Relaxed structures from a DFT study of the ligand transfer F* + AlCl(CH3)2 → CH3* + AlFCl(CH3), which hands CH3 to a top Ga atom (originally bonded to 3 F and 2 O; already with 2 CH3 in place of as many F; already 2.8 Å from its original site) on fluorinated β-Ga2O3(010), with 11.6 F per nm²

They can include metastable forms and reference structures, such as a clean host or a free molecule. Learned potentials proposed many of the starting structures, and made any amorphous part.

A slab (AlC4ClF30Ga48H12O56), relaxed in r2SCAN+rVV10 with the first 48 atoms held:
152
Lattice="11.595 0 0 -2.9132 11.8541 0 0 0 27.5" pbc="T T F"
F 0.421 1.846 6.002
F 6.207 1.847 6.006
F 2.45 10.017 6.001
F 8.243 10.016 6
F 1.438 5.93 6.186
F 7.235 5.929 6.186
F 4.337 5.929 6.371
F 10.134 5.93 6.371
Ga 0.072 5.023 7.224
Ga 5.868 5.022 7.224
Ga 2.802 6.839 7.224
Ga 8.6 6.838 7.224
F 1.545 0.019 7.572
F 7.342 0.02 7.572
Ga 1.18 1.976 7.566
Ga 6.975 1.976 7.567
O 1.456 3.825 7.609
F 4.438 3.794 7.647
O 7.253 3.825 7.608
F 10.237 3.793 7.646
O 1.418 8.035 7.608
O 7.216 8.034 7.609
F -1.565 8.067 7.646
F 4.232 8.066 7.645
Ga 1.692 9.885 7.566
Ga 7.489 9.884 7.566
F 1.327 11.842 7.574
F 7.126 11.844 7.573
O 0.003 5.939 8.832
O 2.871 5.923 8.832
O 5.801 5.938 8.832
O 8.669 5.922 8.832
O 2.711 2.022 8.922
O 8.508 2.022 8.923
Ga 2.882 4.02 8.894
Ga 8.68 4.019 8.893
Ga -0.009 7.841 8.893
Ga 5.79 7.84 8.894
O 0.161 9.838 8.921
O 5.959 9.839 8.92
Ga 4.268 1.071 9.055
Ga 10.066 1.071 9.054
O 0.104 1.823 9.086
O 5.9 1.823 9.087
O 2.77 10.037 9.085
O 8.567 10.038 9.085
Ga -1.396 10.79 9.053
Ga 4.402 10.79 9.053
Ga 5.759 4.849 10.323
Ga -0.044 4.862 10.334
Ga 2.91 7.016 10.323
Ga 8.721 7.001 10.33
O 4.154 3.964 10.365
O 9.947 3.98 10.385
O -1.278 7.896 10.385
O 4.526 7.882 10.38
O 1.524 3.851 10.464
O 7.337 3.861 10.467
O 1.341 8.013 10.463
O 7.144 8.004 10.48
Ga 1.52 10.021 10.543
O 10.062 0.042 10.58
O 4.264 0.08 10.605
Ga 1.337 1.846 10.555
Ga 7.127 1.875 10.57
Ga 7.348 9.987 10.571
O -1.406 11.788 10.592
O 4.424 11.817 10.566
Ga 2.963 4.074 11.859
Ga 8.781 4.077 11.911
O 5.841 5.839 11.886
O 0.045 5.887 11.879
O 2.813 5.98 11.86
O 8.655 6.011 11.894
Ga -0.093 7.798 11.909
Ga 5.695 7.758 11.896
O 0.109 1.976 12.047
O 2.756 2.097 11.99
O 8.56 2.082 11.995
O 0.105 9.773 11.957
O 5.906 9.776 11.995
O 2.76 9.888 12.027
Ga 10.111 1.078 12.1
O 5.945 1.976 12.064
O 8.508 9.905 12.125
Ga 4.347 10.796 12.088
Ga 4.339 1.103 12.183
Ga -1.464 10.77 12.154
O 4.192 4.045 13.352
O 10.038 4.062 13.4
Ga 5.839 4.78 13.404
Ga 0.033 4.912 13.436
Ga 2.832 6.956 13.417
Ga 8.661 7.033 13.42
O 4.443 7.77 13.367
O -1.323 7.858 13.431
Ga 1.334 1.931 13.51
O 1.569 3.903 13.515
O 7.465 3.962 13.481
O 1.298 7.949 13.508
O 7.056 7.926 13.517
Ga 1.558 9.947 13.484
O 1.453 0.04 13.588
O 4.293 0.004 13.639
O 10.098 0.031 13.64
Ga 7.122 1.907 13.616
Ga 7.228 9.96 13.572
O 4.327 11.84 13.6
F 5.791 2.364 14.768
Ga 3.087 3.816 14.804
O 0.267 9.911 14.832
F -0.102 2.081 14.914
O 8.546 2.116 14.92
Ga 8.883 3.986 14.875
F 2.836 5.832 14.853
F 5.878 5.887 14.868
F 0.079 6.008 14.867
F 8.611 5.953 14.906
Ga 5.564 7.864 14.858
Ga -0.186 8.106 14.918
F 2.962 9.746 14.896
O 5.842 9.741 14.868
Ga -0.084 11.767 14.854
O 2.632 1.979 14.954
Ga 9.978 1.077 15.143
Ga 4.419 10.833 15.145
Cl 8.729 9.646 15.466
F 9.694 4.066 16.421
F 4.712 7.686 16.367
F 2.147 0.026 16.527
F 3.44 3.955 16.537
F -0.571 7.822 16.585
F 4.439 11.813 16.572
F 10.329 0.184 16.692
H 5.069 1.237 16.763
H 0.612 3.447 17.124
Ga 2.681 1.96 17.175
Al 7.924 10.448 17.53
C 4.456 1.376 17.656
H 5.396 9.73 17.667
C 1.005 2.688 17.801
H 0.25 1.912 17.92
H 4.414 0.437 18.21
C 6.338 9.565 18.183
H 4.951 2.131 18.268
H 6.48 8.483 18.251
H -1.269 10.147 18.344
C -2.155 10.668 18.712
H 1.163 3.164 18.77
H -1.871 11.707 18.889
H 6.203 9.919 19.212
H -2.422 10.234 19.681

A slab (AlC4ClF30Ga48H12O56), relaxed in r2SCAN+rVV10 with the first 48 atoms held:
152
Lattice="11.595 0 0 -2.9132 11.8541 0 0 0 27.5" pbc="T T F"
F 0.421 1.846 6.002
F 6.207 1.847 6.006
F 2.45 10.017 6.001
F 8.243 10.016 6
F 1.438 5.93 6.186
F 7.235 5.929 6.186
F 4.337 5.929 6.371
F 10.134 5.93 6.371
Ga 0.072 5.023 7.224
Ga 5.868 5.022 7.224
Ga 2.802 6.839 7.224
Ga 8.6 6.838 7.224
F 1.545 0.019 7.572
F 7.342 0.02 7.572
Ga 1.18 1.976 7.566
Ga 6.975 1.976 7.567
O 1.456 3.825 7.609
F 4.438 3.794 7.647
O 7.253 3.825 7.608
F 10.237 3.793 7.646
O 1.418 8.035 7.608
O 7.216 8.034 7.609
F -1.565 8.067 7.646
F 4.232 8.066 7.645
Ga 1.692 9.885 7.566
Ga 7.489 9.884 7.566
F 1.327 11.842 7.574
F 7.126 11.844 7.573
O 0.003 5.939 8.832
O 2.871 5.923 8.832
O 5.801 5.938 8.832
O 8.669 5.922 8.832
O 2.711 2.022 8.922
O 8.508 2.022 8.923
Ga 2.882 4.02 8.894
Ga 8.68 4.019 8.893
Ga -0.009 7.841 8.893
Ga 5.79 7.84 8.894
O 0.161 9.838 8.921
O 5.959 9.839 8.92
Ga 4.268 1.071 9.055
Ga 10.066 1.071 9.054
O 0.104 1.823 9.086
O 5.9 1.823 9.087
O 2.77 10.037 9.085
O 8.567 10.038 9.085
Ga -1.396 10.79 9.053
Ga 4.402 10.79 9.053
Ga 5.759 4.849 10.323
Ga -0.045 4.861 10.334
Ga 2.91 7.016 10.323
Ga 8.721 7.001 10.33
O 4.154 3.964 10.365
O 9.947 3.98 10.385
O -1.278 7.896 10.385
O 4.526 7.882 10.38
O 1.524 3.85 10.464
O 7.337 3.861 10.467
O 1.341 8.013 10.463
O 7.144 8.004 10.48
Ga 1.519 10.021 10.543
O 10.062 0.041 10.579
O 4.263 0.08 10.605
Ga 1.337 1.846 10.556
Ga 7.127 1.874 10.57
Ga 7.348 9.987 10.572
O -1.407 11.788 10.593
O 4.424 11.817 10.566
Ga 2.963 4.073 11.859
Ga 8.78 4.077 11.911
O 5.841 5.84 11.886
O 0.044 5.886 11.879
O 2.813 5.979 11.859
O 8.654 6.012 11.894
Ga -0.094 7.798 11.909
Ga 5.695 7.758 11.896
O 0.108 1.976 12.048
O 2.755 2.098 11.991
O 8.559 2.082 11.994
O 0.105 9.773 11.957
O 5.906 9.776 11.995
O 2.76 9.888 12.026
Ga 10.11 1.078 12.099
O 5.944 1.976 12.064
O 8.508 9.905 12.127
Ga 4.347 10.795 12.087
Ga 4.338 1.103 12.183
Ga -1.464 10.771 12.155
O 4.19 4.046 13.352
O 10.036 4.062 13.402
Ga 5.838 4.78 13.404
Ga 0.031 4.912 13.436
Ga 2.831 6.956 13.415
Ga 8.66 7.033 13.42
O 4.442 7.77 13.366
O -1.324 7.858 13.431
Ga 1.333 1.931 13.512
O 1.567 3.902 13.516
O 7.463 3.962 13.481
O 1.297 7.948 13.506
O 7.056 7.927 13.519
Ga 1.556 9.946 13.482
O 1.453 0.04 13.59
O 4.294 0.003 13.639
O 10.098 0.031 13.639
Ga 7.12 1.906 13.616
Ga 7.228 9.96 13.573
O 4.326 11.839 13.6
F 5.79 2.365 14.768
Ga 3.085 3.818 14.804
O 0.265 9.91 14.83
F -0.105 2.08 14.915
O 8.542 2.116 14.918
Ga 8.879 3.986 14.874
F 2.833 5.833 14.852
F 5.876 5.888 14.868
F 0.077 6.008 14.868
F 8.61 5.954 14.906
Ga 5.561 7.864 14.858
Ga -0.187 8.105 14.917
F 2.961 9.744 14.895
O 5.841 9.741 14.871
Ga -0.082 11.766 14.855
O 2.632 1.98 14.956
Ga 9.974 1.076 15.141
Ga 4.417 10.832 15.144
Cl 8.729 9.653 15.47
F 9.68 4.062 16.426
F 4.7 7.685 16.362
F 2.168 0.025 16.534
F 3.439 3.961 16.537
F -0.569 7.821 16.585
F 4.432 11.813 16.571
F 10.312 0.182 16.692
H 5.082 1.271 16.784
H 0.636 3.478 17.12
Ga 2.685 1.969 17.176
Al 7.917 10.451 17.533
C 4.46 1.4 17.672
H 5.393 9.748 17.686
H 0.232 1.918 17.847
C 0.998 2.689 17.781
H 4.423 0.46 18.223
H 6.468 8.457 18.184
C 6.341 9.543 18.177
H 4.939 2.16 18.29
H -1.273 10.195 18.359
C -2.169 10.702 18.72
H 1.13 3.127 18.771
H -1.906 11.747 18.894
H 6.226 9.843 19.225
H -2.432 10.265 19.689

A slab (AlC4ClF30Ga48H12O56), relaxed in r2SCAN+rVV10 with the first 48 atoms held:
152
Lattice="11.595 0 0 -2.9132 11.8541 0 0 0 27.5" pbc="T T F"
F 0.421 1.846 6.002
F 6.207 1.847 6.006
F 2.45 10.017 6.001
F 8.243 10.016 6
F 1.438 5.93 6.186
F 7.235 5.929 6.186
F 4.337 5.929 6.371
F 10.134 5.93 6.371
Ga 0.072 5.023 7.224
Ga 5.868 5.022 7.224
Ga 2.802 6.839 7.224
Ga 8.6 6.838 7.224
F 1.545 0.019 7.572
F 7.342 0.02 7.572
Ga 1.18 1.976 7.566
Ga 6.975 1.976 7.567
O 1.456 3.825 7.609
F 4.438 3.794 7.647
O 7.253 3.825 7.608
F 10.237 3.793 7.646
O 1.418 8.035 7.608
O 7.216 8.034 7.609
F -1.565 8.067 7.646
F 4.232 8.066 7.645
Ga 1.692 9.885 7.566
Ga 7.489 9.884 7.566
F 1.327 11.842 7.574
F 7.126 11.844 7.573
O 0.003 5.939 8.832
O 2.871 5.923 8.832
O 5.801 5.938 8.832
O 8.669 5.922 8.832
O 2.711 2.022 8.922
O 8.508 2.022 8.923
Ga 2.882 4.02 8.894
Ga 8.68 4.019 8.893
Ga -0.009 7.841 8.893
Ga 5.79 7.84 8.894
O 0.161 9.838 8.921
O 5.959 9.839 8.92
Ga 4.268 1.071 9.055
Ga 10.066 1.071 9.054
O 0.104 1.823 9.086
O 5.9 1.823 9.087
O 2.77 10.037 9.085
O 8.567 10.038 9.085
Ga -1.396 10.79 9.053
Ga 4.402 10.79 9.053
Ga -0.048 4.866 10.339
Ga 5.757 4.853 10.325
Ga 2.9 7.003 10.337
Ga 8.731 6.999 10.339
O 4.156 3.961 10.371
O 9.941 3.989 10.383
O -1.267 7.889 10.4
O 4.521 7.866 10.383
O 1.529 3.857 10.468
O 7.332 3.868 10.464
O 1.342 8.009 10.455
O 7.139 7.998 10.488
Ga 1.511 10.018 10.543
Ga 7.343 9.981 10.543
O 10.057 0.033 10.571
O 4.256 0.082 10.599
Ga 1.34 1.846 10.553
Ga 7.128 1.878 10.569
O -1.415 11.787 10.594
O 4.424 11.82 10.562
Ga 2.962 4.075 11.861
Ga 8.765 4.08 11.91
O 5.841 5.83 11.902
O 0.058 5.875 11.891
O 2.847 5.983 11.892
O 8.658 6.024 11.911
Ga 5.677 7.735 11.896
Ga -0.063 7.8 11.942
O 0.102 1.985 12.023
O 2.741 2.094 12.009
O 8.551 2.08 11.969
O 0.103 9.788 11.95
O 5.863 9.763 11.965
O 2.751 9.895 12.02
Ga 10.102 1.094 12.08
O 5.949 1.954 12.068
O 8.496 9.897 12.116
Ga 4.312 10.82 12.088
Ga 4.333 1.104 12.172
Ga -1.469 10.761 12.153
O 4.189 3.995 13.363
O 10.023 4.027 13.375
Ga 5.832 4.76 13.417
Ga 0.009 4.895 13.443
Ga 8.727 7.051 13.439
O 4.503 7.76 13.428
O 1.322 7.963 13.438
Ga 7.116 9.999 13.44
Ga 1.276 1.912 13.513
O 1.551 3.874 13.546
O 7.449 3.934 13.472
Ga 2.855 6.989 13.452
O -1.271 7.894 13.471
Ga 1.562 9.939 13.498
O 1.418 0.022 13.604
O 4.295 0.015 13.629
O 10.119 0.028 13.591
Ga 7.116 1.888 13.629
O 7.137 7.981 13.573
O 4.355 11.818 13.624
F 5.78 2.347 14.783
Ga 3.052 3.798 14.788
F 2.852 5.798 14.842
F 3.025 9.715 14.844
O 0.258 9.959 14.833
Ga -0.086 11.791 14.835
F -0.143 2.113 14.853
O 8.551 2.087 14.892
Ga 8.884 3.95 14.861
F -0.117 5.945 14.887
F 5.87 5.869 14.873
F 8.581 5.916 14.874
Ga 5.675 7.869 14.897
O 5.955 9.772 14.901
O 2.576 1.911 15.031
Ga -0.146 8.114 15.041
Ga 9.973 1.022 15.164
Ga 4.474 10.808 15.181
F 1.053 7.699 16.252
F 9.638 4.065 16.433
Cl -2.058 8.58 16.369
F 10.352 0.035 16.53
F 5.046 7.752 16.51
F -0.994 11.601 16.544
F 3.325 3.928 16.553
F 4.282 11.737 16.62
H 4.969 1.341 16.719
Ga 2.612 2.099 17.202
H 0.431 3.391 17.183
C 4.333 1.333 17.607
H 1.364 9.819 17.653
H 0.183 1.733 17.767
C 0.851 2.593 17.797
Al -1.197 10.246 17.786
H 4.278 0.323 18.007
H 4.822 1.968 18.349
C 0.567 9.725 18.392
H 7.972 10.755 18.518
H 0.567 8.674 18.695
H 0.906 2.953 18.825
C 8.954 10.707 18.987
H 0.843 10.311 19.275
H -2.464 11.672 19.472
H 8.909 9.963 19.788

A slab (C3F29Ga48H9O56), relaxed in r2SCAN+rVV10 with the first 48 atoms held:
145
Lattice="11.595 0 0 -2.9132 11.8541 0 0 0 27.5" pbc="T T F"
F 0.421 1.846 6.002
F 6.207 1.847 6.006
F 2.45 10.017 6.001
F 8.243 10.016 6
F 1.438 5.93 6.186
F 7.235 5.929 6.186
F 4.337 5.929 6.371
F 10.134 5.93 6.371
Ga 0.072 5.023 7.224
Ga 5.868 5.022 7.224
Ga 2.802 6.839 7.224
Ga 8.6 6.838 7.224
F 1.545 0.019 7.572
F 7.342 0.02 7.572
Ga 1.18 1.976 7.566
Ga 6.975 1.976 7.567
O 1.456 3.825 7.609
F 4.438 3.794 7.647
O 7.253 3.825 7.608
F 10.237 3.793 7.646
O 1.418 8.035 7.608
O 7.216 8.034 7.609
F -1.565 8.067 7.646
F 4.232 8.066 7.645
Ga 1.692 9.885 7.566
Ga 7.489 9.884 7.566
F 1.327 11.842 7.574
F 7.126 11.844 7.573
O 0.003 5.939 8.832
O 2.871 5.923 8.832
O 5.801 5.938 8.832
O 8.669 5.922 8.832
O 2.711 2.022 8.922
O 8.508 2.022 8.923
Ga 2.882 4.02 8.894
Ga 8.68 4.019 8.893
Ga -0.009 7.841 8.893
Ga 5.79 7.84 8.894
O 0.161 9.838 8.921
O 5.959 9.839 8.92
Ga 4.268 1.071 9.055
Ga 10.066 1.071 9.054
O 0.104 1.823 9.086
O 5.9 1.823 9.087
O 2.77 10.037 9.085
O 8.567 10.038 9.085
Ga -1.396 10.79 9.053
Ga 4.402 10.79 9.053
Ga -0.046 4.857 10.329
Ga 5.753 4.851 10.325
Ga 2.896 7.014 10.323
Ga 8.716 7.002 10.328
O 4.151 3.973 10.37
O 9.944 3.978 10.385
O -1.289 7.901 10.374
O 4.515 7.882 10.372
O 1.523 3.853 10.455
O 7.328 3.86 10.471
O 1.331 8.01 10.453
O 7.14 8.016 10.496
Ga 1.508 10.02 10.541
O 10.05 0.039 10.577
O 4.267 0.075 10.599
Ga 1.351 1.833 10.555
Ga 7.124 1.875 10.574
Ga 7.361 9.994 10.553
O -1.411 11.77 10.617
O 4.418 11.817 10.567
Ga 2.945 4.073 11.864
Ga 8.775 4.069 11.911
O 0.031 5.896 11.865
O 5.859 5.86 11.885
O 2.843 5.993 11.867
O 8.631 6.003 11.884
Ga -0.1 7.802 11.894
Ga 5.659 7.756 11.883
O 2.762 2.088 11.966
O 8.566 2.085 11.984
O 0.098 9.766 11.956
O 5.854 9.768 11.975
O 2.745 9.857 12.025
Ga 10.118 1.09 12.095
O 5.955 1.941 12.08
O 0.131 1.952 12.051
O 8.498 9.94 12.14
Ga 4.289 10.814 12.09
Ga 4.331 1.088 12.186
Ga -1.447 10.796 12.23
O 4.216 4.05 13.337
O 10.03 4.094 13.399
Ga 5.848 4.8 13.4
Ga 0.038 4.924 13.424
Ga 2.853 6.944 13.439
Ga 8.666 7.012 13.409
O 4.486 7.748 13.421
O -1.348 7.877 13.395
Ga 7.102 10.014 13.445
Ga 1.335 1.902 13.525
O 1.582 3.947 13.45
O 7.447 3.939 13.489
O 1.306 7.912 13.497
Ga 1.53 9.925 13.492
O 10.13 0.037 13.619
Ga 7.119 1.885 13.634
O 7.124 7.997 13.588
O 1.397 11.826 13.618
O 4.368 11.813 13.625
O 1.514 0.003 13.72
F 5.788 2.277 14.818
Ga 3.102 3.781 14.777
O 0.246 9.856 14.833
O 2.597 2.046 14.887
O 8.559 2.093 14.899
F -0.137 2.156 14.861
Ga 8.884 3.958 14.873
F 2.855 5.794 14.889
F 5.901 5.898 14.875
F 8.596 5.936 14.888
F 0.081 6.023 14.877
Ga 5.645 7.882 14.89
Ga -0.223 8.087 14.891
F 3.02 9.691 14.851
O 5.943 9.778 14.921
Ga 0.072 11.846 15.014
Ga 10.006 1.049 15.179
Ga 4.452 10.812 15.18
F 3.904 3.997 16.425
F -1.043 7.842 16.411
F 9.595 4.074 16.467
F 4.938 7.748 16.48
F 10.333 0.102 16.588
F 4.172 11.703 16.636
H 4.369 0.848 16.816
C 3.475 0.211 16.89
H 6.373 2.335 17.144
H 2.654 0.692 17.42
H 0.846 11.146 17.397
H 1.587 2.849 17.929
Ga 4.094 2.838 17.998
C 5.993 2.626 18.124
H 6.437 3.58 18.417
C 2.32 2.993 18.723
H 6.261 1.862 18.851
H 2.191 3.997 19.132
H 2.141 2.262 19.51

A slab (AlC4ClF30Ga48H12O56), relaxed in r2SCAN+rVV10 with the first 48 atoms held:
152
Lattice="11.595 0 0 -2.9132 11.8541 0 0 0 27.5" pbc="T T F"
F 0.421 1.846 6.002
F 6.207 1.847 6.006
F 2.45 10.017 6.001
F 8.243 10.016 6
F 1.438 5.93 6.186
F 7.235 5.929 6.186
F 4.337 5.929 6.371
F 10.134 5.93 6.371
Ga 0.072 5.023 7.224
Ga 5.868 5.022 7.224
Ga 2.802 6.839 7.224
Ga 8.6 6.838 7.224
F 1.545 0.019 7.572
F 7.342 0.02 7.572
Ga 1.18 1.976 7.566
Ga 6.975 1.976 7.567
O 1.456 3.825 7.609
F 4.438 3.794 7.647
O 7.253 3.825 7.608
F 10.237 3.793 7.646
O 1.418 8.035 7.608
O 7.216 8.034 7.609
F -1.565 8.067 7.646
F 4.232 8.066 7.645
Ga 1.692 9.885 7.566
Ga 7.489 9.884 7.566
F 1.327 11.842 7.574
F 7.126 11.844 7.573
O 0.003 5.939 8.832
O 2.871 5.923 8.832
O 5.801 5.938 8.832
O 8.669 5.922 8.832
O 2.711 2.022 8.922
O 8.508 2.022 8.923
Ga 2.882 4.02 8.894
Ga 8.68 4.019 8.893
Ga -0.009 7.841 8.893
Ga 5.79 7.84 8.894
O 0.161 9.838 8.921
O 5.959 9.839 8.92
Ga 4.268 1.071 9.055
Ga 10.066 1.071 9.054
O 0.104 1.823 9.086
O 5.9 1.823 9.087
O 2.77 10.037 9.085
O 8.567 10.038 9.085
Ga -1.396 10.79 9.053
Ga 4.402 10.79 9.053
Ga 5.759 4.849 10.323
Ga -0.045 4.862 10.335
Ga 2.91 7.016 10.323
Ga 8.721 7.002 10.33
O 4.154 3.964 10.365
O 9.947 3.98 10.385
O -1.278 7.897 10.385
O 4.526 7.882 10.38
O 1.524 3.851 10.464
O 7.337 3.861 10.467
O 1.342 8.013 10.463
O 7.144 8.004 10.48
Ga 1.519 10.021 10.544
O 10.062 0.041 10.579
O 4.263 0.08 10.606
Ga 1.337 1.846 10.556
Ga 7.127 1.874 10.571
Ga 7.346 9.987 10.571
O -1.406 11.788 10.592
O 4.423 11.817 10.566
Ga 2.962 4.074 11.859
Ga 8.78 4.076 11.911
O 5.841 5.839 11.886
O 0.044 5.887 11.879
O 2.813 5.98 11.86
O 8.655 6.012 11.893
Ga -0.093 7.798 11.91
Ga 5.695 7.758 11.897
O 0.107 1.977 12.047
O 2.755 2.097 11.99
O 8.559 2.082 11.995
O 0.105 9.773 11.957
O 5.906 9.776 11.995
O 2.76 9.888 12.028
Ga 10.11 1.078 12.1
O 5.944 1.975 12.065
O 8.508 9.905 12.125
Ga 4.347 10.796 12.087
Ga 4.338 1.103 12.183
Ga -1.465 10.77 12.153
O 4.191 4.046 13.351
O 10.037 4.062 13.4
Ga 5.838 4.778 13.403
Ga 0.032 4.912 13.436
Ga 2.831 6.956 13.416
Ga 8.66 7.032 13.419
O 4.442 7.77 13.367
O -1.324 7.858 13.43
Ga 1.333 1.931 13.51
O 1.568 3.903 13.515
O 7.464 3.962 13.481
O 1.298 7.949 13.508
O 7.055 7.925 13.516
Ga 1.557 9.946 13.484
O 1.451 0.039 13.588
O 4.291 0.003 13.639
O 10.097 0.031 13.64
Ga 7.121 1.906 13.617
Ga 7.229 9.96 13.573
O 4.325 11.839 13.6
F 5.79 2.365 14.769
Ga 3.087 3.816 14.804
O 0.266 9.91 14.833
F -0.104 2.08 14.913
O 8.544 2.116 14.92
Ga 8.881 3.986 14.874
F 2.835 5.832 14.853
F 5.876 5.887 14.868
F 0.078 6.01 14.867
F 8.609 5.954 14.905
Ga 5.563 7.862 14.857
Ga -0.188 8.106 14.918
F 2.961 9.745 14.897
O 5.841 9.74 14.868
Ga -0.087 11.765 14.854
O 2.63 1.979 14.953
Ga 9.976 1.075 15.143
Ga 4.419 10.831 15.143
Cl 8.728 9.646 15.466
F 9.692 4.065 16.421
F 4.712 7.686 16.367
F 2.14 0.029 16.525
F 3.442 3.953 16.537
F -0.576 7.822 16.585
F 4.442 11.811 16.571
F 10.328 0.184 16.694
H 5.052 1.199 16.767
H 0.608 3.445 17.1
Ga 2.677 1.962 17.173
Al 7.922 10.446 17.532
C 4.447 1.37 17.66
H 5.397 9.727 17.661
C 1.002 2.699 17.791
H 0.247 1.927 17.926
H 4.396 0.447 18.238
H 4.956 2.134 18.246
C 6.336 9.563 18.182
H 6.478 8.481 18.251
H -1.255 10.188 18.327
C -2.156 10.667 18.714
H 1.163 3.194 18.75
H -1.907 11.709 18.927
H 6.196 9.918 19.21
H -2.405 10.191 19.667

A slab (AlC4ClF30Ga48H12O56), relaxed in r2SCAN+rVV10 with the first 48 atoms held:
152
Lattice="11.595 0 0 -2.9132 11.8541 0 0 0 27.5" pbc="T T F"
F 0.421 1.846 6.002
F 6.207 1.847 6.006
F 2.45 10.017 6.001
F 8.243 10.016 6
F 1.438 5.93 6.186
F 7.235 5.929 6.186
F 4.337 5.929 6.371
F 10.134 5.93 6.371
Ga 0.072 5.023 7.224
Ga 5.868 5.022 7.224
Ga 2.802 6.839 7.224
Ga 8.6 6.838 7.224
F 1.545 0.019 7.572
F 7.342 0.02 7.572
Ga 1.18 1.976 7.566
Ga 6.975 1.976 7.567
O 1.456 3.825 7.609
F 4.438 3.794 7.647
O 7.253 3.825 7.608
F 10.237 3.793 7.646
O 1.418 8.035 7.608
O 7.216 8.034 7.609
F -1.565 8.067 7.646
F 4.232 8.066 7.645
Ga 1.692 9.885 7.566
Ga 7.489 9.884 7.566
F 1.327 11.842 7.574
F 7.126 11.844 7.573
O 0.003 5.939 8.832
O 2.871 5.923 8.832
O 5.801 5.938 8.832
O 8.669 5.922 8.832
O 2.711 2.022 8.922
O 8.508 2.022 8.923
Ga 2.882 4.02 8.894
Ga 8.68 4.019 8.893
Ga -0.009 7.841 8.893
Ga 5.79 7.84 8.894
O 0.161 9.838 8.921
O 5.959 9.839 8.92
Ga 4.268 1.071 9.055
Ga 10.066 1.071 9.054
O 0.104 1.823 9.086
O 5.9 1.823 9.087
O 2.77 10.037 9.085
O 8.567 10.038 9.085
Ga -1.396 10.79 9.053
Ga 4.402 10.79 9.053
Ga 5.759 4.849 10.323
Ga -0.044 4.862 10.334
Ga 2.91 7.016 10.323
Ga 8.721 7.001 10.33
O 4.154 3.964 10.365
O 9.947 3.98 10.385
O -1.278 7.897 10.385
O 4.526 7.882 10.38
O 1.524 3.851 10.464
O 7.337 3.861 10.467
O 1.342 8.013 10.463
O 7.144 8.004 10.48
Ga 1.52 10.021 10.543
O 10.062 0.042 10.58
O 4.263 0.08 10.606
Ga 1.337 1.846 10.556
Ga 7.127 1.874 10.57
Ga 7.347 9.987 10.571
O -1.407 11.789 10.592
O 4.424 11.817 10.566
Ga 2.963 4.073 11.859
Ga 8.78 4.077 11.911
O 5.841 5.839 11.886
O 0.045 5.887 11.879
O 2.813 5.979 11.86
O 8.655 6.012 11.893
Ga -0.094 7.798 11.909
Ga 5.695 7.758 11.896
O 0.108 1.977 12.047
O 2.755 2.097 11.991
O 8.559 2.082 11.995
O 0.105 9.773 11.958
O 5.906 9.776 11.995
O 2.76 9.888 12.028
Ga 10.11 1.078 12.1
O 5.944 1.976 12.064
O 8.508 9.904 12.126
Ga 4.347 10.796 12.087
Ga 4.338 1.103 12.184
Ga -1.465 10.77 12.153
O 4.191 4.045 13.351
O 10.037 4.063 13.401
Ga 5.839 4.779 13.403
Ga 0.032 4.912 13.436
Ga 2.831 6.956 13.416
Ga 8.661 7.033 13.42
O 4.442 7.77 13.367
O -1.323 7.857 13.431
Ga 1.333 1.932 13.511
O 1.568 3.902 13.517
O 7.465 3.963 13.48
O 1.298 7.949 13.509
O 7.056 7.925 13.517
Ga 1.557 9.947 13.484
O 1.452 0.041 13.587
O 4.292 0.004 13.64
O 10.098 0.03 13.64
Ga 7.123 1.907 13.615
Ga 7.229 9.96 13.573
O 4.326 11.84 13.6
F 5.792 2.366 14.767
Ga 3.088 3.817 14.805
O 0.266 9.91 14.833
F -0.104 2.081 14.914
O 8.545 2.116 14.917
Ga 8.881 3.986 14.875
F 2.834 5.831 14.854
F 5.877 5.887 14.868
F 0.078 6.008 14.868
F 8.61 5.954 14.906
Ga 5.563 7.863 14.858
Ga -0.186 8.105 14.918
F 2.961 9.749 14.899
O 5.841 9.74 14.868
Ga -0.086 11.764 14.854
O 2.631 1.98 14.956
Ga 9.976 1.075 15.143
Ga 4.42 10.834 15.144
Cl 8.728 9.644 15.469
F 9.683 4.063 16.426
F 4.709 7.685 16.366
F 2.127 0.027 16.519
F 3.453 3.954 16.535
F -0.566 7.822 16.586
F 4.451 11.818 16.569
F 10.328 0.184 16.693
H 5.071 1.269 16.755
H 0.628 3.473 17.105
Ga 2.675 1.959 17.164
Al 7.924 10.451 17.534
C 4.445 1.36 17.645
H 5.401 9.726 17.666
C 1.004 2.704 17.783
H 0.237 1.939 17.89
H 4.402 0.398 18.156
H 6.485 8.474 18.236
C 6.342 9.557 18.182
H 4.926 2.089 18.298
H -1.262 10.189 18.348
C -2.159 10.687 18.72
H 1.159 3.174 18.755
H -1.9 11.731 18.907
H 6.205 9.898 19.215
H -2.417 10.236 19.683
